First-principles data

## Y2CuP2O (C2/m)
r²SCAN results
remark: may be too low, without LO-TO splitting
highest phonon frequency ω<sub>max</sub>: 512 cm⁻¹

## Ba4In2Se2S5 (P4/mbm), at 300 K
r2SCAN+rVV10 results
κ<sub>L</sub> along a: 1.4 W/(m·K)
phonon thermal conductivity along b: 1.4 W/(m·K)
lattice thermal conductivity along the c axis: 1.4 W/(m·K)

## La4N2S3 (Pnnm), holes
r2SCAN with spin–orbit coupling results
maximum power factor per unit relaxation time (PF/τ) at 300 K: 6.8 ×10¹⁰ W/(m K² s)
maximum power factor per unit relaxation time (PF/τ) at 600 K: 13 ×10¹⁰ W/(m K² s)
maximum power factor per unit relaxation time (PF/τ) at 900 K: 18 ×10¹⁰ W/(m K² s)

## Cu2SiSe3 (Cc)
r²SCAN results
electron–LO-phonon coupling constant α<sub>e</sub>: 0.112
polaron binding energy for electrons: 3.8 meV
electron polaron effective mass: 0.13 mₑ
Fröhlich polaron coupling constant for holes: 0.239
hole-polaron binding energy E<sub>b</sub>: 8.0 meV
mean longitudinal optical phonon energy: 34 meV

## Na2LiIrO4 (P2/m), at 300 K
r²SCAN results
κ<sub>L</sub>: 7.2 W/(m·K)
isotopically pure lattice thermal conductivity: 7.2 W/(m·K)
lattice contribution to the thermal conductivity with 100 nm grains: 5.7 W/(m·K)
phonon thermal diffusivity: 2.3 mm²/s
ρc_v: 3.07 MJ/(m³ K)
C<sub>v</sub>-weighted anharmonic phonon linewidth as % of frequency: 2.6

## LaTaO<sub>4</sub> (lanthanum tantalate) (C2/c, monoclinic)
r²SCAN results
highest phonon frequency ω<sub>max</sub>: 820 cm⁻¹
highest zone-center longitudinal optical phonon frequency: 820 cm⁻¹
phonon band center: 341 cm⁻¹
Debye temperature from the mean lattice vibrational frequency: 654 K
maximum phonon gap width Δω<sub>max</sub>: 26 cm⁻¹
zero-point energy: 63.4 meV atom⁻¹

## BaMgAsF (P4/nmm, tetragonal), electron carriers
r2SCAN with spin–orbit coupling results
Seebeck coefficient α for a doping density of 1e+18/cm³ at 600 K: -496 μV/K
Seebeck coefficient α for a doping density of 1e+19/cm³ at 600 K: -301 μV/K
Seebeck coefficient α for a doping density of 1e+20/cm³ at 600 K: -131 μV/K

## Na<sub>2</sub>AuSb (Cmcm, orthorhombic), electron carriers
HSE06 with spin–orbit coupling results
Seebeck coefficient α for a doping density of 1e+18/cm³ at 600 K: -460 μV/K
Seebeck coefficient α for a doping density of 1e+19/cm³ at 600 K: -293 μV/K
Seebeck coefficient α for a doping density of 1e+20/cm³ at 600 K: -127 μV/K

## CaP3 (P-1)
HSE06 with spin–orbit coupling results
largest principal value of the undoped σ/τ tensor at 300 K: 0.0027 ×10¹⁸ per Ω m s
largest principal value of the undoped σ/τ tensor at 600 K: 0.16 ×10¹⁸ per Ω m s
largest principal value of the undoped σ/τ tensor at 900 K: 0.82 ×10¹⁸ per Ω m s
undoped electrical conductivity over relaxation time along the second principal axis at 300 K: 0.0017 ×10¹⁸ per Ω m s
undoped electrical conductivity over relaxation time along the second principal axis at 600 K: 0.12 ×10¹⁸ per Ω m s
undoped electrical conductivity over relaxation time along the second principal axis at 900 K: 0.65 ×10¹⁸ per Ω m s

## Zn<sub>2</sub>OS (I-42d, tetragonal)
r2SCAN with spin–orbit coupling results
undoped Seebeck coefficient at 900 K in the density-of-states scattering model: -943 μV/K

## MgGe<sub>2</sub>O<sub>5</sub> (P-1, triclinic), p-type carriers
HSE06 with spin–orbit coupling results
Seebeck coefficient α for a doping density of 1e+18/cm³ at 600 K: 774 μV/K
Seebeck coefficient α for a doping density of 1e+19/cm³ at 600 K: 576 μV/K
Seebeck coefficient α for a doping density of 1e+20/cm³ at 600 K: 378 μV/K
Seebeck coefficient α for a doping density of 1e+21/cm³ at 600 K: 185 μV/K

## Sr<sub>5</sub>Zn<sub>3</sub> (P4/mmm, tetragonal)
r²SCAN results
dimensionless electron–phonon coupling (EPC) strength λ: 0.29
Σλ_ν/λ for the three lowest phonon branches (ν = 1–3): 20 %
critical temperature for superconductivity: 0.00 K
T<sub>c</sub> (anisotropic): 0.00 K
renormalized Sommerfeld coefficient γ<sub>0</sub>(1 + λ<sub>ep</sub>): 17 mJ/(K² mol of formula units)
spin-summed Fermi-level DOS: 0.71 per eV per atom